Computed values

We ran harmonic transition-state theory on r2SCAN+rVV10//rev-vdW-DF2 on the reaction TiI4* + Si* → TiI3* + SiI* on Si/Ti-terminated C54-TiSi2(131) (axes a < b < c) (remark: the same calculation in rev-vdW-DF2 missed its lab check on barriers; close to its periodic image, so may depend on the cell's size) and found that its log10 of the forward rate constant in s⁻¹ at 200 °C, per site at unit coverages is 0.7, its log10 of the forward rate constant in s⁻¹ at 300 °C, per site at unit coverages is 2.8 and its log10 of the forward rate constant in s⁻¹ at 400 °C, per site at unit coverages is 4.2.

When the reaction CCHCHC(C)CCHO* → CCHCHC(C)C* + HCO* on Ru(0001) is calculated with harmonic transition-state theory on rev-vdW-DF2 (remark: this method missed its lab check on barriers), the log10 k_fwd (s⁻¹) at 200 °C is 4.9, the log10 k_fwd (s⁻¹) at 300 °C is 6.3, the log10 k_fwd (s⁻¹) at 400 °C is 7.3 and the log10(k_rev/s⁻¹) at 300 °C, per site at unit coverages is 7.2.

We ran harmonic transition-state theory on r2SCAN+rVV10//rev-vdW-DF2 on the decomposition of adsorbed MoH2 to adsorbed MoH and adsorbed H on the silicon-terminated (10-11) face of hexagonal MoSi2 (remark: the same calculation in rev-vdW-DF2 missed its lab check on barriers; the surface itself rearranges; an adsorbed atom has sunk below the surface; the barrier may be far too high, as the path may not begin at the reactant's lowest pose) and found that its log10 k_fwd (s⁻¹) at 200 °C is 8.4, its log10 k_fwd (s⁻¹) at 300 °C is 9.3 and its log10 k_fwd (s⁻¹) at 400 °C is 9.9.

We ran harmonic transition-state theory on rev-vdW-DF2 on the reaction Zr(CH3NCH2)(N(CH3)2)3* → Zr(N(CH3)2)3* + CH3NCH2* on Si-terminated ZrSi2(021) (axes c < a < b) (remark: this method missed its lab check on barriers) and found that its log10 k_fwd (s⁻¹) at 200 °C is 0.1, its log10 k_fwd (s⁻¹) at 300 °C is 2.5, its log10 k_fwd (s⁻¹) at 400 °C is 4.2 and its log10(k_rev/s⁻¹) at 300 °C, per site at unit coverages is 2.8.

When the reaction Rh(acac)(CO)2* + O* → Rh(CH3C(O)CHC(CH2)O)(CO)2* + OH* on Rh(111) precovered with 7.6 O per nm² (1.57 nm² cell, acac: acetylacetonate) is calculated with harmonic transition-state theory on RPBE//rev-vdW-DF2 (remark: the layer rearranges into a higher form than its reference, and a lower one may exist; the search may have missed a lower arrangement of the layer; may be too fast, as any rise to the separated fragments isn't counted), the log10 of the forward rate constant in s⁻¹ at 200 °C, per site at unit coverages is -0.2, the log10 of the forward rate constant in s⁻¹ at 300 °C, per site at unit coverages is 2.0 and the log10 of the forward rate constant in s⁻¹ at 400 °C, per site at unit coverages is 3.5.

When the reaction TiI4* + SiH3* → TiI3* + SiH3I* on Si-terminated TiSi(210) (axes b < c < a) is calculated with harmonic transition-state theory on rev-vdW-DF2 (remark: this method missed its lab check on barriers; close to its periodic image, so may depend on the cell's size), the log10 of the forward rate constant in s⁻¹ at 200 °C, per site at unit coverages is 8.4, the log10 of the forward rate constant in s⁻¹ at 300 °C, per site at unit coverages is 9.2, the log10 of the forward rate constant in s⁻¹ at 400 °C, per site at unit coverages is 9.8 and the log10(k_rev/s⁻¹) at 300 °C, per site at unit coverages is 8.5.

We ran harmonic transition-state theory on optB88-vdW//rev-vdW-DF2 on the reaction Ti(N(CH3)2)2Cl* + AlH(CH3)2Cl* → TiH(N(CH3)2)2Cl* + Al(CH3)2Cl* on Al-terminated Al3Ti(110) (remark: the same calculation in rev-vdW-DF2 missed its lab check on barriers; only an estimate, as no saddle converged) and found that its log10 of the forward rate constant in s⁻¹ at 200 °C, per site at unit coverages is 7.8, its log10 of the forward rate constant in s⁻¹ at 300 °C, per site at unit coverages is 8.5 and its log10 of the forward rate constant in s⁻¹ at 400 °C, per site at unit coverages is 9.1.

When the reaction CH3CHCH2N(CH3)CH3* → CH3N(CH3)CH2CHCH2* + H* on Ni/Si-terminated NiSi(111) is calculated with harmonic transition-state theory on optB88-vdW//rev-vdW-DF2 (remark: the same calculation in rev-vdW-DF2 missed its lab check on barriers), the log10 k_fwd (s⁻¹) at 200 °C is -3.5, the log10 k_fwd (s⁻¹) at 300 °C is -0.6, the log10 k_fwd (s⁻¹) at 400 °C is 1.5 and the log10(k_rev/s⁻¹) at 300 °C, per site at unit coverages is -1.6.

When the reaction CCHCO* → CHC* + CO* on Ni(111) is calculated with harmonic transition-state theory on optB88-vdW//rev-vdW-DF2 (remark: the same calculation in rev-vdW-DF2 missed its lab check on barriers), the log10 k_fwd (s⁻¹) at 200 °C is 8.8, the log10 k_fwd (s⁻¹) at 300 °C is 9.7, the log10 k_fwd (s⁻¹) at 400 °C is 10.3 and the log10(k_rev/s⁻¹) at 300 °C, per site at unit coverages is 0.2.

When the surface dissociation step CN(ad) → C(ad) + N(ad) on Al3Sc(111), Al/Sc termination is calculated with harmonic transition-state theory on optB88-vdW//rev-vdW-DF2 (remark: the same calculation in rev-vdW-DF2 missed its lab check on barriers; the surface itself rearranges), the log10 k_fwd (s⁻¹) at 200 °C is 5.9, the log10 k_fwd (s⁻¹) at 300 °C is 7.1 and the log10 k_fwd (s⁻¹) at 400 °C is 8.0.

When the reaction Ta(NH2)Br2* + H* → Ta(NH2)Br* + HBr* on N-terminated ε-TaN(10-11) is calculated with harmonic transition-state theory on r2SCAN+rVV10//rev-vdW-DF2 (remark: the same calculation in rev-vdW-DF2 missed its lab check on barriers; no saddle, and the path may rise further), the log10 of the forward rate constant in s⁻¹ at 200 °C, per site at unit coverages is -22.0, the log10 of the forward rate constant in s⁻¹ at 300 °C, per site at unit coverages is -15.7, the log10 of the forward rate constant in s⁻¹ at 400 °C, per site at unit coverages is -11.3 and the log10(k_rev/s⁻¹) at 300 °C, per site at unit coverages is 3.7.

When the decomposition of surface-bound SiH2N(CH3)2 to surface-bound SiHN(CH3)2 and hydrogen adatom on Mo(321) is calculated with harmonic transition-state theory on optB88-vdW//rev-vdW-DF2 (remark: the same calculation in rev-vdW-DF2 missed its lab check on barriers), the log10 k_fwd (s⁻¹) at 200 °C is 12.4, the log10 k_fwd (s⁻¹) at 300 °C is 12.5, the log10 k_fwd (s⁻¹) at 400 °C is 12.7 and the log10(k_rev/s⁻¹) at 300 °C, per site at unit coverages is 7.6.

We ran harmonic transition-state theory on optB88-vdW//rev-vdW-DF2 on TiBr4(ads) → TiBr3(ads) + Br(ads) on Al-terminated γ-TiAl(110) (remark: the same calculation in rev-vdW-DF2 missed its lab check on barriers) and found that its log10 k_fwd (s⁻¹) at 200 °C is 9.1, its log10 k_fwd (s⁻¹) at 300 °C is 9.8, its log10 k_fwd (s⁻¹) at 400 °C is 10.3, its log10(k_rev/s⁻¹) at 300 °C, per site at unit coverages is 11.3 and its log10 of the reaction probability per gas-surface collision at 300 °C is 0.0.

We ran harmonic transition-state theory on optB88-vdW//rev-vdW-DF2 on the elementary step CHNC* → CH* + CN* on Ni-terminated δ-phase Ni2Si(100) (b < a < c setting) (remark: the same calculation in rev-vdW-DF2 missed its lab check on barriers) and found that its log10 k_fwd (s⁻¹) at 200 °C is 5.8, its log10 k_fwd (s⁻¹) at 300 °C is 7.1, its log10 k_fwd (s⁻¹) at 400 °C is 8.0 and its log10(k_rev/s⁻¹) at 300 °C, per site at unit coverages is 1.6.

When the reaction OSiO* → SiO* + O* on Al-terminated θ-CuAl2(001) is calculated with harmonic transition-state theory on optB88-vdW//rev-vdW-DF2 (remark: the same calculation in rev-vdW-DF2 missed its lab check on barriers; the surface itself rearranges), the log10 k_fwd (s⁻¹) at 200 °C is 6.2, the log10 k_fwd (s⁻¹) at 300 °C is 7.4 and the log10 k_fwd (s⁻¹) at 400 °C is 8.3.

We ran harmonic transition-state theory on rev-vdW-DF2 on the reaction Al(CH3CH(CH2)CH3)(dmap)* → Al(CH3CH(CH2)CH3)* + dmap* on Al/Ni-terminated NiAl(110) (dmap: 1-dimethylamino-2-propoxide) (remark: this method missed its lab check on barriers; the saddle has no imaginary mode on a rigid slab; a much lower path may exist; DFT didn't follow the whole path) and found that its log10 k_fwd (s⁻¹) at 200 °C is -1.1, its log10 k_fwd (s⁻¹) at 300 °C is 1.4, its log10 k_fwd (s⁻¹) at 400 °C is 3.2 and its log10(k_rev/s⁻¹) at 300 °C, per site at unit coverages is 7.9.

When the reaction Mo((CH3)3CN)(NH3)* → Mo((CH3)3CN)(NH2)* + H* on Mo/N-terminated β-Mo2N(001) is calculated with harmonic transition-state theory on optB88-vdW//rev-vdW-DF2 (remark: the same calculation in rev-vdW-DF2 missed its lab check on barriers; the program warned about an electronic state), the log10 k_fwd (s⁻¹) at 200 °C is 10.7, the log10 k_fwd (s⁻¹) at 300 °C is 11.0, the log10 k_fwd (s⁻¹) at 400 °C is 11.2 and the log10(k_rev/s⁻¹) at 300 °C, per site at unit coverages is -2.1.

We ran harmonic transition-state theory on rev-vdW-DF2 on the SiH3SiH2SiH2* → SiH3SiH2* + SiH2* step on the Si-terminated PtSi(011) surface, indexed with b < a < c (remark: this method missed its lab check on barriers) and found that its log10 k_fwd (s⁻¹) at 200 °C is 6.3, its log10 k_fwd (s⁻¹) at 300 °C is 7.4, its log10 k_fwd (s⁻¹) at 400 °C is 8.1 and its log10(k_rev/s⁻¹) at 300 °C, per site at unit coverages is 3.7.

We ran harmonic transition-state theory on RPBE//rev-vdW-DF2 on the reaction CH2CHCH2* + O* → CH2CHCH* + OH* on Co(0001) and found that its log10 of the forward rate constant in s⁻¹ at 200 °C, per site at unit coverages is 1.9, its log10 of the forward rate constant in s⁻¹ at 300 °C, per site at unit coverages is 3.9, its log10 of the forward rate constant in s⁻¹ at 400 °C, per site at unit coverages is 5.2 and its log10(k_rev/s⁻¹) at 300 °C, per site at unit coverages is 6.4.

We ran harmonic transition-state theory on rev-vdW-DF2 on the reaction SiH2CH2CHCH2* → CH2CHCH2* + SiH2* on Si-terminated NiSi2(111) (remark: this method missed its lab check on barriers; no saddle, as the path falls straight to the products) and found that its log10 k_fwd (s⁻¹) at 200 °C is 3.6, its log10 k_fwd (s⁻¹) at 300 °C is 5.4, its log10 k_fwd (s⁻¹) at 400 °C is 6.7 and its log10(k_rev/s⁻¹) at 300 °C, per site at unit coverages is 7.6.

We ran harmonic transition-state theory on r2SCAN+rVV10//rev-vdW-DF2 on the dissociation of adsorbed CH3CCH into adsorbed CH3CC and H on the Al/Rh-terminated RhAl(110) surface (remark: the same calculation in rev-vdW-DF2 missed its lab check on barriers) and found that its log10 k_fwd (s⁻¹) at 200 °C is 0.3, its log10 k_fwd (s⁻¹) at 300 °C is 2.8, its log10 k_fwd (s⁻¹) at 400 °C is 4.5, its log10(k_rev/s⁻¹) at 300 °C, per site at unit coverages is 5.1 and its log10 of the reaction probability per gas-surface collision at 300 °C is 0.0.

We ran harmonic transition-state theory on optB88-vdW//rev-vdW-DF2 on SiH3Cl* dissociation to SiH2Cl* + H* over Si-terminated HfSi(210) (lattice constants b < c < a) (remark: the same calculation in rev-vdW-DF2 missed its lab check on barriers; it probably has a faster way to split) and found that its log10 k_fwd (s⁻¹) at 200 °C is 11.5, its log10 k_fwd (s⁻¹) at 300 °C is 11.9, its log10 k_fwd (s⁻¹) at 400 °C is 12.1, its log10(k_rev/s⁻¹) at 300 °C, per site at unit coverages is 11.2 and its log10 of the reaction probability per gas-surface collision at 300 °C is 0.0.

When the reaction cyclo[C(CH2CH3)CH2CH2CHCH]* → EtCpH* + H* on Si-terminated IrSi(011) (axes b < a < c) (EtCpH: 1-ethylcyclopentadiene) is calculated with harmonic transition-state theory on r2SCAN+rVV10//rev-vdW-DF2 (remark: the same calculation in rev-vdW-DF2 missed its lab check on barriers), the log10 k_fwd (s⁻¹) at 200 °C is 3.3, the log10 k_fwd (s⁻¹) at 300 °C is 5.0, the log10 k_fwd (s⁻¹) at 400 °C is 6.2 and the log10(k_rev/s⁻¹) at 300 °C, per site at unit coverages is 3.0.

When the reaction Ti(HN(CH3)2)(N(CH3)2)(NH2)* → Ti(N(CH3)2)(NH2)* + HN(CH3)2* on N/Ti-terminated TiN(100) is calculated with harmonic transition-state theory on rev-vdW-DF2 (remark: this method missed its lab check on barriers), the log10 k_fwd (s⁻¹) at 200 °C is 7.6, the log10 k_fwd (s⁻¹) at 300 °C is 8.7, the log10 k_fwd (s⁻¹) at 400 °C is 9.5 and the log10(k_rev/s⁻¹) at 300 °C, per site at unit coverages is 7.9.

We ran harmonic transition-state theory on r2SCAN+rVV10//rev-vdW-DF2 on the reaction CH2NH2* → CH2* + NH2* on Ru/Si-terminated CsCl-type RuSi(110) (remark: the same calculation in rev-vdW-DF2 missed its lab check on barriers; the barrier may be too low, as DFT didn't follow the whole path) and found that its log10 k_fwd (s⁻¹) at 200 °C is 0.3, its log10 k_fwd (s⁻¹) at 300 °C is 2.7, its log10 k_fwd (s⁻¹) at 400 °C is 4.4 and its log10(k_rev/s⁻¹) at 300 °C, per site at unit coverages is 3.8.

When dissociation of adsorbed CH3CHCHC into CH2CHCHC* and H* on Si-terminated CoSi2(111) is calculated with harmonic transition-state theory on RPBE//rev-vdW-DF2, the log10 k_fwd (s⁻¹) at 200 °C is 2.0, the log10 k_fwd (s⁻¹) at 300 °C is 4.0, the log10 k_fwd (s⁻¹) at 400 °C is 5.4 and the log10(k_rev/s⁻¹) at 300 °C, per site at unit coverages is 6.3.

When the decomposition of surface-bound (CH3)2NNH2 to surface-bound CH3N(CH2)NH2 and hydrogen adatom on Cu(111) is calculated with harmonic transition-state theory on RPBE//rev-vdW-DF2 (remark: the reactant is unbound in this method, so this means little), the log10 k_fwd (s⁻¹) at 200 °C is 2.5, the log10 k_fwd (s⁻¹) at 300 °C is 4.4 and the log10 k_fwd (s⁻¹) at 400 °C is 5.7.

We ran harmonic transition-state theory on RPBE//rev-vdW-DF2 on dissociation of surface-bound cyclo[CH(SiH2)CHCHCHCH] into cyclo[CH(SiH)CHCHCHCH]* and H* on TaSi2(10-12) terminated by Si and found that its log10 k_fwd (s⁻¹) at 200 °C is 5.1, its log10 k_fwd (s⁻¹) at 300 °C is 6.6, its log10 k_fwd (s⁻¹) at 400 °C is 7.6 and its log10(k_rev/s⁻¹) at 300 °C, per site at unit coverages is 5.5.

We ran harmonic transition-state theory on optB88-vdW//rev-vdW-DF2 on the reaction W((CH3)3CN)2(N(CH3)2)2* → W(CH3C(CH2)(CH3)N)((CH3)3CN)(N(CH3)2)2* + H* on W(110) (remark: the same calculation in rev-vdW-DF2 missed its lab check on barriers) and found that its log10 k_fwd (s⁻¹) at 200 °C is 7.5, its log10 k_fwd (s⁻¹) at 300 °C is 8.5, its log10 k_fwd (s⁻¹) at 400 °C is 9.2, its log10(k_rev/s⁻¹) at 300 °C, per site at unit coverages is 2.8 and its log10 of the reaction probability per gas-surface collision at 300 °C is 0.0.

We ran harmonic transition-state theory on rev-vdW-DF2 on the reaction SiFI3* → SiFI2* + I* on Co/Si-terminated CoSi(100) (remark: this method missed its lab check on barriers; the barrier may be too low, as DFT didn't follow the whole path) and found that its log10 k_fwd (s⁻¹) at 200 °C is 10.9, its log10 k_fwd (s⁻¹) at 300 °C is 11.1, its log10 k_fwd (s⁻¹) at 400 °C is 11.3, its log10(k_rev/s⁻¹) at 300 °C, per site at unit coverages is 6.1 and its log10 of the reaction probability per gas-surface collision at 300 °C is 0.0.

When the reaction AlFI2* → AlFI* + I* on Al/Ir-terminated IrAl(110) is calculated with harmonic transition-state theory on r2SCAN+rVV10//rev-vdW-DF2 (remark: the same calculation in rev-vdW-DF2 missed its lab check on barriers), the log10 k_fwd (s⁻¹) at 200 °C is 12.3, the log10 k_fwd (s⁻¹) at 300 °C is 12.3, the log10 k_fwd (s⁻¹) at 400 °C is 12.4, the log10(k_rev/s⁻¹) at 300 °C, per site at unit coverages is 11.7 and the log10 of the reaction probability per gas-surface collision at 300 °C is 0.0.

We ran harmonic transition-state theory on rev-vdW-DF2 on the reaction Ir(Me-amd)(CO)2* → Ir(CO)2* + Me-amd* on Ir(111) (Me-amd: N,N'-dimethylacetamidinate) (remark: this method missed its lab check on barriers; DFT didn't follow the whole path) and found that its log10 k_fwd (s⁻¹) at 200 °C is 7.0, its log10 k_fwd (s⁻¹) at 300 °C is 7.6, its log10 k_fwd (s⁻¹) at 400 °C is 8.0, its log10(k_rev/s⁻¹) at 300 °C, per site at unit coverages is 7.5 and its log10 of the reaction probability per gas-surface collision at 300 °C is 0.0.